Computed values

formula; symmetry; case; functional; remark; result
Mo substituting for one Si atom at a depth of 4.9 Å in Ni/Si-terminated NiSi(111); -; b < a < c setting; BEEF-vdW on rescaled rev-vdW-DF2 geometries; the same calculation in rev-vdW-DF2 missed its lab check on pure metals; E_sub (Mo replacing Si, solid Mo and Si as references) 2.46 eV
C; Fd-3m; Sn on C's site, neutral; HSE06 (partly with r2SCAN force constants) + T-matrix and Boltzmann transport; "the same calculation in r2SCAN missed its lab check; from a small supercell, whose images affect the defect strongly"; "n_defect for a 10% reduction in κL at 300 K 1e+18 cm^-3; n_defect for a 50% reduction in κL at 300 K 1.6e+19 cm^-3"
β-Si3N4(0001) with 6.0 NH2 and 6.0 NH per nm²; -; band of the symmetric N-H stretch of weakly hydrogen-bonded NH2 bonded to Si (5 modes per cell) at the reacting site before the step N-H* + Hf(NEtMe)4 → N-Hf(NEtMe)3* + HNEtMe, 1.5 nm² cell; r2SCAN+rVV10; such values missed their lab check in r2SCAN+rVV10; "intensity-weighted ⟨ν̃_harm⟩ 3498 cm-1; vibrational wavenumber in the harmonic approximation with hydrogen exchanged for deuterium 2529 cm-1"
Cu; Fm3̄m; interstitial N at the extrinsic stacking fault on (111); RPBE on r2SCAN geometries; not checked against measurements; ΔE_seg, most favourable site in the fault, negative values favouring segregation -0.118 eV
amorphous ternary oxide containing gallium and zinc in a mole ratio of 1 to 5; -; Zn atom (bonded to 4 O at 1.95 to 2.12 Å), pristine, quenched model 2; LAK on r2SCAN geometries; "such values missed their lab check; a learned potential made the glass"; electric quadrupole interaction constant C_Q(⁶⁷Zn) -19.7 MHz
CH₃CH₂CH adsorbed on the Si-terminated NiSi₂(111) surface; -; -; rev-vdW-DF2; -; "q_ads (Bader) -0.82 e; work function change upon adsorption at one adsorbate per 1.15 nm² -0.25 eV; highest adsorbate normal-mode frequency (harmonic approximation) 3008 cm-1"
CF on fluorinated α-Al₂O₃(0001) with 15.3 bridging F/nm²; -; adsorbed as the whole molecule, 0.73 per square nanometre; r2SCAN+rVV10; at best metastable, as a reacted form is lower in r2SCAN+rVV10; "surface deformation energy 0.00 eV; E_def(adsorbate) 0.00 eV; interaction energy of the strained adsorbate and surface in the distortion/interaction analysis -0.14 eV; Ec^nl contribution to E_ads -0.09 eV; ΔZPE of adsorption 0.02 eV; harmonic wavenumber of the highest-frequency adsorbate mode 1291 cm-1"
CH₃F adsorbate on a hydroxylated monoclinic HfO₂(1̄11) surface with terminal and bridging OH coverages of 2.3 and 2.3 per nm², respectively; -; adsorbed as the whole molecule, 0.76 per square nanometre; rev-vdW-DF2//r2SCAN+rVV10; not checked against measurements; adsorption energy E_ads (negative = exothermic) -0.64 eV
monoclinic (P21/c) Hf0.5Zr0.5O2 with Gd on 3.12% of the cation sites and Ta on 3.12% of the cation sites; -; stress-free, one quasi-random Hf15Zr15GdTaO64 cell; r2SCAN+rVV10; -; "mean BEC of Gd 3.99 e; mean BEC of Hf 5.20 e; mean BEC of Zr 5.26 e; mean BEC of Ta 6.24 e; mean BEC of O -2.61 e"
HF-treated Si(111) (starting termination of one H per top Si, uptake of 5.2 HF per nm²); -; recoil ejection of SiF3 from the surface, single 6.271 eV recoil event, entire SiF₃ fragment knocked perpendicularly away from the surface, initially held by 1 Si–Si bond with its Si atom 1.13 Å lower than the highest atom, lateral cell area 1.15 nm², 0 K; r2SCAN molecular dynamics; -; "normal kinetic energy of SiF₃ at 14.8 fs 5.87 eV; normal kinetic energy of SiF₃ at 28.3 fs 5.08 eV; normal kinetic energy of SiF₃ at 43.3 fs 4.12 eV; normal kinetic energy of SiF₃ at 61.3 fs 3.04 eV; normal kinetic energy of SiF₃ at 82.3 fs 1.97 eV; normal kinetic energy of SiF₃ at 109.3 fs 1.00 eV"
zinc-blende GaAs; -; silicon dopant on a gallium site complexed with the arsenic vacancy, overall spin moment 0 μB when the defect charge is 0, 1 μB when it is -1; r2SCAN meta-GGA; "the same atoms are lower as another defect; one vibration describes it poorly; such barriers missed their lab check, and real ones can be far lower"; "classical barrier to electron trapping by the defect in charge state 0, from configuration-coordinate curves 0.07 eV; Marcus barrier for electron capture in charge state 0 0.06 eV"
oxygen vacancy near the a-Al₂O₃/a-InGa₃Zn₂O₈ interface; -; at a depth of 4.9 Å in amorphous InGa₃Zn₂O₈ from interface 1, with 1 Ga, 1 In and 1 Zn nearest neighbors; HSE06 hybrid DFT; "one site in one model; a metastable level; the glass itself may hold the carrier; a lower structure may be missing; this method missed its lab check"; "optical (vertical) transition level ε_opt(+1→+2) with respect to the valence band maximum of amorphous InGa₃Zn₂O₈ 1.66 eV; reorganization energy in the final charge state, q = +1 → +2 1.05 eV; mass-weighted distortion ΔQ (+2/+1) 4.0 amu^½ Å"